The Au_Si defect in silicon-I (charge state +1, S = 1, approximately Cs symmetry) was studied in r2SCAN on HSE06 geometries (remark: the ground state is unsure), where its total spin population on the Au atoms equals 0.32 electrons and its total spin population on the Si atoms equals 1.68 electrons.